According to DFT (r2SCAN), NiSc₃Te₂Zr₃ (P-62m) has an electric field gradient Vzz at Te of -9.48 ×10²¹ V/m² and a tellurium electric field gradient (EFG) asymmetry parameter of 0.01.
At the DFT (r2SCAN) level, NSc₃Sn (Pm-3m) shows a CIELAB lightness of 65, a CIELAB a* of 3, a yellowness (b*) of -1 and a chroma C* of 3.
According to r²SCAN+rVV10, C3H6Cl4CuN2O (P21/c) has a Cu 3d PDOS per atom integrated over occupied states of 9.3, an occupied Cu 3d band centre relative to the VBM of -2.17 eV, a C 2p PDOS per atom integrated over occupied states of 2.5, an occupied C 2p band centre relative to the VBM of -5.80 eV, an O 2p PDOS per atom integrated over occupied states of 5.0 and an occupied O 2p band centre relative to the VBM of -5.91 eV.
According to r²SCAN+U+rVV10, TlCaCo2Br8 (P-1) has a V/N of 30.7 Å^3/atom.
According to DFT (r2SCAN), Au₅Mg₂Zn (Pbam) has an Au 5d PDOS per atom integrated over occupied states of 9.8, an occupied Au 5d band center relative to the Fermi level of -4.94 eV, a Zn 3d PDOS per atom integrated over occupied states of 10 and an occupied Zn 3d band center relative to the Fermi level of -7.78 eV.
At the r²SCAN+rVV10 level, Pd₃SnTe (Pmmn) shows a N(EF) with SOC of 0.40 per eV per atom.
At the DFT (r2SCAN) level, Co3Al2Si3 (P-1) shows an average volume of cobalt atoms by Bader partitioning of 14.9 Å^3, an average volume of aluminum atoms by Bader partitioning of 5.7 Å^3 and an average volume of silicon atoms by Bader partitioning of 13.4 Å^3.
According to DFT (r2SCAN), V6CoAl (Pm-3) has an optical reflectivity R at 450 nm of 64 %, an optical reflectivity R at 550 nm of 65 %, an optical reflectivity R at 633 nm of 67 % and an optical reflectivity R at 650 nm of 67 %.
According to hybrid DFT (HSE06), Cu2ZnO4 (P-1) has a calculated band gap of 1.77 eV.
According to DFT (r2SCAN), Co₃PtSc₂ (P6₃/mmc) has a magnetic polarization J of 0.46 T and a spin polarization at EF of -29 %.
According to DFT (r2SCAN), CuSSe (Pmn2₁) has a formation enthalpy of -0.15 eV per atom.
According to r²SCAN+rVV10, CaHI₂ (C2/m) has a V/N of 33.4 Å^3/atom.
According to r²SCAN+SOC, Zr2TiNb (Fm-3m) has a mL(Ti) with spins along the a direction of -0.023 μ_B and a mL(Nb) with spins along the a direction of -0.031 μ_B.
According to r²SCAN+rVV10, AcBi₂KLi₂ (P-3m1) has an occupied Bi 6s band centre relative to the VBM of -9.92 eV, a Bi 6p PDOS per atom integrated over occupied states of 4.3 and an occupied Bi 6p band centre relative to the VBM of -1.38 eV.
At the DFT (r2SCAN) level, K2Na2Eu4Ta2O13 (C2/c) shows an average volume of potassium atoms by Bader partitioning of 19.2 Å^3, an average volume of sodium atoms by Bader partitioning of 8.0 Å^3, an average volume of europium atoms by Bader partitioning of 15.5 Å^3, an average volume of tantalum atoms by Bader partitioning of 10.4 Å^3 and an average volume of oxygen atoms by Bader partitioning of 15.8 Å^3.
According to DFT (r2SCAN), TlCuCrS3 (P21/m) has a V/N of 20.3 Å^3/atom.